Q: What does DD-RSH-CAM give for interstitial Ta in wurtzite InN (space group P63mc) (remark: the guest may have taken a host atom's site)?
A: The d_NN(Ta–N) at q = +5 is 1.94 Å.